Compound & Method & Remark & Result \\
\hline
the gas-phase reaction Zr(NH2)4 → Zr(NH2)3 + NH2 & PBE0-D3(BJ) & not checked against measurements & bond dissociation enthalpy at 298 K 398.9 kJ/mol; entropy of reaction at 298 K and 1 bar 148 J/(mol K) \\
gas-phase reaction Zn(SiH3)2 → Zn(SiH3) + SiH3 & PBE0-D3(BJ) & - & bond dissociation enthalpy at 298 K 266.6 kJ/mol; entropy of reaction at 298 K and 1 bar 160 J/(mol K) \\
gas-phase reaction AlEt3(AsH3) → AlEt3 + AsH3 & CCSD(T)//PBE0-D3(BJ) & - & bond dissociation enthalpy at 298 K 36.6 kJ/mol \\
gas-phase reaction NbF4(OMe) → NbF4 + OMe & ωB97M(2)//PBE0-D3(BJ) & not checked against measurements & bond dissociation enthalpy at 298 K 382.7 kJ/mol \\
gas-phase reaction MoCl2 → MoCl + Cl & ωB97M(2)//PBE0-D3(BJ) & - & bond dissociation enthalpy at 298 K 387.8 kJ/mol \\
the gas-phase reaction BMe2(CH2Ph) → BMe2 + CH2Ph & ωB97M(2)//PBE0-D3(BJ) & not checked against measurements & bond dissociation enthalpy at 298 K 386.9 kJ/mol \\
gas-phase reaction ZnH(SiMe3) → ZnH + SiMe3 & PBE0-D3(BJ) & - & bond dissociation enthalpy at 298 K 267.4 kJ/mol; entropy of reaction at 298 K and 1 bar 154 J/(mol K) \\
gas-phase reaction GeCl(OH)3 → Ge(OH)3 + Cl & r²SCAN-D4//PBE0-D3(BJ) & - & bond dissociation enthalpy at 298 K 393.4 kJ/mol \\